Simulation summary

With DFT-PBEsol, we obtain for Pt5Co (Cmmm) an incompressibility of 274 GPa.